weberite-type La3TaO7, -0.5% [100] uniaxial strain
functional: N12
average volume per atom: 14.6 Å³ per atom